Simulation summary

| Formula | Symmetry | Theory | Remark | Result |
|---|---|---|---|---|
| YSc2In2N5 | I4/mmm | PET-OMAD-S (machine-learned potential) | - | Hill-averaged shear modulus G_H 113.6 GPa; Hill-averaged Young's modulus 280.4 GPa; C11 351.3 GPa; C12 72.71 GPa; C13 104.6 GPa; C33 314.3 GPa |
| AgZnGaS3 | Cm | SevenNet-0 (machine-learned potential) | - | Hill-averaged shear modulus G_H 21.32 GPa; Hill-averaged Young's modulus 57.22 GPa; Poisson's ratio ν_H in the Hill approximation 0.342; longitudinal acoustic velocity (polycrystalline average) 4.512 km/s; transverse wave speed c_T in a polycrystalline solid 2.212 km/s; Debye temperature from elastic constants 265.8 K |
| rhombohedral AgF2Na | R-3m | DFT-PBEsol | - | Hill-averaged shear modulus G_H 8.25 GPa; Hill-averaged Young's modulus 23.12 GPa; C11 41.76 GPa; C12 21.85 GPa; C13 33.95 GPa |
| ZnGePAs | Cc | DFT (r2SCAN) | - | Hill-averaged shear modulus G_H 49.98 GPa; Hill-averaged Young's modulus 123.6 GPa; Poisson's ratio ν_H in the Hill approximation 0.237; longitudinal acoustic velocity (polycrystalline average) 5.497 km/s; transverse wave speed c_T in a polycrystalline solid 3.228 km/s; Debye temperature from elastic constants 385.5 K |
| Zn4STe3 | I-42m | Stillinger-Weber (force field) | - | Hill-averaged shear modulus G_H 28.84 GPa; Hill-averaged Young's modulus 76.90 GPa; C11 106.0 GPa; C12 61.44 GPa; C13 62.62 GPa; C33 106.3 GPa |
| triclinic AlMo2PtTiW3 | P1 | MACE-MPA-0 (machine-learned potential) | - | Hill-averaged shear modulus G_H 109.5 GPa; Hill-averaged Young's modulus 289.3 GPa; highest Γ-point phonon frequency of the simulation cell 329.6 cm^-1; mixing energy relative to TiMo5PtAl and TiW5PtAl in the Pmm2 structure -2.333 meV atom⁻¹; Poisson's ratio ν_H in the Hill approximation 0.321; longitudinal acoustic velocity (polycrystalline average) 5.565 km/s |
| monoclinic GeSSe5Sn2 | Cm | rev-vdW-DF2 | - | Hill-averaged shear modulus G_H 18.55 GPa; Hill-averaged Young's modulus 46.99 GPa; highest Γ-point phonon frequency of the simulation cell 285.9 cm^-1; mixing energy relative to Sn3SSe5 and Ge3SSe5 in the P31m structure 11.38 meV atom⁻¹; Poisson's ratio ν_H in the Hill approximation 0.267 |
| orthorhombic Mn4Ni5Pd | Pmmm | SevenNet-l3i5 (machine-learned potential) | doubtful: it relaxed to a cell whose proportions differ from the given one's by over 8% | Hill-averaged shear modulus G_H 53.73 GPa; Hill-averaged Young's modulus 144.9 GPa; highest Γ-point phonon frequency of the simulation cell 235.6 cm^-1; Poisson's ratio ν_H in the Hill approximation 0.349 |